LDA predicts that intermetallic Co2Ag3Cu11 [#156] (ε_[0001] = -1.6%, uniaxial) has a near-Fermi-level density of states (DOS, window half-width ≈ 0.4 eV) of 0.510 states/eV per atom, a spin polarisation in the vicinity of the Fermi level of -37.15 %, a maximum local spin moment of 1.507 μB, a ΔE vs. the undeformed cell of 2.302 meV atom⁻¹ and a uniaxial stress (tension positive) of -3.847 GPa.